Simulation summary

cubic boron phosphide, Li interstitial (Li_i), q = +1, defect density 1×10²⁰ cm⁻³, without phonon-carrier scattering by r²SCAN + T-matrix and Boltzmann transport (remark: this method missed its lab check on dopants that give free carriers) => lattice thermal conductivity (T = 300 K, boundary mean free path Λb = 20 nm) 30.9 W/(m·K), lattice thermal conductivity (T = 300 K, boundary mean free path Λb = 100 nm) 84.8 W/(m·K), lattice thermal conductivity (T = 300 K, boundary mean free path Λb = 1000 nm) 205 W/(m·K)
tetragonal-phase Hf0.5Zr0.5O2 with space group P42/nmc, epitaxially strained to the (111) plane of the polar phase at -3% biaxial strain, in its own lowest-energy orientation, single Hf16Zr16O64 SQS by r2SCAN (remark: not checked against measurements; the tetragonal cell is distorted, and is tetragonal only on average) => pseudocubic short-axis length 5.145 Å, intermediate-length cell edge in the pseudocubic setting 5.160 Å, max(apc, bpc, cpc) 5.409 Å
dissociative attachment of a free electron to MoCl3(NH2) (gas phase, products MoCl2(NH2)⁻ and Cl) by B2GP-PLYP-D3(BJ)//ωB97X-D3(BJ) (remark: not checked against measurements) => thermochemical threshold at 0 K 1.98 eV
a-InGaZnO (In:Ga:Zn = 1:4:1), Ga atom (bonded to 4 O; 3.26 Å from the defect) at an O vacancy holding one H (charge +1; as H on metal; the missing O was bonded to 3 Ga; nearest metals Ga at 1.8 Å, Ga at 2.0 Å, Ga at 2.1 Å, Ga at 2.8 Å and Ga at 3.4 Å) by r2SCAN (remark: such values missed their lab check; a learned potential made the glass) => quadrupole interaction constant C_Q of the ⁷¹Ga nucleus -13.5 MHz, electric field gradient asymmetry parameter 0.24
La-doped layered hexagonal Al0.67Sc0.33N (16.7% of cation sites, layers held flat), Al24Sc16La8N48 SQS supercell, one configuration, coherent with wurtzite (0001) at 0% biaxial strain by HSE06 on r²SCAN+rVV10 geometries (remark: this method missed its lab check) => calculated Eg (counting any defect levels) 2.17 eV
amorphous InGaZnO4 of low density (5.53 g/cm³), O atom (neighbours Zn at 1.95 Å (which has 4 O), Zn at 1.95 Å (5 O), In at 2.04 Å (5 O); 2.46 Å from the defect) at interstitial H (charge -1; as H on metal; nearest metals In at 1.7 Å, Zn at 2.7 Å, In at 2.7 Å, Zn at 3.9 Å and Ga at 3.9 Å) by r²SCAN ΔSCF (remark: not checked against measurements; a learned potential made the glass; usually not the lowest form at this charge; includes a lasting rearrangement of the glass; without the cell's charged background, about 0.2 eV higher per unit of positive charge) => O 1s binding energy relative to the average for oxygen in the defect-free film -0.86 eV
amorphous SiO2 with 4.1 OH per nm², reaction O-H* + Hf(NMe2)4 → O-Hf(NMe2)3* + HNMe2 (Hf(NMe2)4 = tetrakis(dimethylamido)hafnium) at a full inhibitor layer of 1,3-diisopropylimidazol-2-ylidene (bound by IiPr + H* → C9H17N2*; 0.7 per nm²), 1.45 nm² cell, gas at 10 Pa by transition-state theory on optB88-vdW//r²SCAN+rVV10 (remark: not checked against measurements; one patch of a glass that a learned potential made; the slab has a lower form; with estimated vibrations) => Arrhenius activation energy for product desorption into the gas phase at 250 °C 0.51 eV, lg(k_des/s⁻¹) for gaseous product desorption, T = 250 °C 11.9
diffusion of the Ru vacancy along the coincidence interface of RuAl(110) with Ta-terminated WC-type TaN(0001), periodic interface cell with 6:10 surface cells, 24.7° between the lattices, TaN strain 1.6% × -0.5% by r2SCAN (remark: this method missed its lab check; an idealized interface) => migration barrier along [001] 2.04 eV, migration barrier along [1-10] 2.04 eV, migration barrier along the easiest direction, referenced to bulk -0.07 eV, migration barrier in the easiest direction minus the bulk's, plus the segregation energy -0.30 eV
(0001) surface of ruthenium with one adatom, reaction RuCl2(CO)2* → RuCl2(CO)2(g) at the added Ru atom (originally bonded to 3 Ru), cell area 1.57 nm² by RPBE//r²SCAN+rVV10 (remark: not checked against measurements; a state may be metastable; its electronic state is in doubt) => energy to desorb the etch product 2.45 eV
Al3Sc (scandium trialuminide), (243) facet, L12 structure, unreconstructed, vicinal to (111), lowest-energy edge termination in PBEsol at midway chemical potentials, whose least coordinated atom is Sc with 6 neighbours, with 0.33 more Sc atoms per period than the crystal and its terraces would have by PBEsol (remark: not checked against measurements) => E_vac − EF 3.78 eV
Rh–CH3C(O)CHC(CH2)O bond cleavage in Rh(CH3C(O)CHC(CH2)O)(CO)2*, yielding Rh(CO)2* and CH3C(O)CHC(CH2)O*, on Rh(211) by RPBE//rev-vdW-DF2 (remark: this method puts whole depositions too far uphill) => ΔE_rxn (species adsorbed separately) -0.37 eV
dissociation of adsorbed SiC into C and Si adatoms on the Al-terminated RuAl(100) surface by harmonic transition-state theory on r²SCAN+rVV10//rev-vdW-DF2 (remark: the same calculation in rev-vdW-DF2 missed its lab check on barriers) => log10 of the rate constant of the forward reaction in s⁻¹ at 200 °C 1.2, log10 of the rate constant of the forward reaction in s⁻¹ at 300 °C 3.3, log10 of the rate constant of the forward reaction in s⁻¹ at 400 °C 4.7, log10 of the reverse rate constant in s⁻¹ at 300 °C, per site at unit coverages 7.7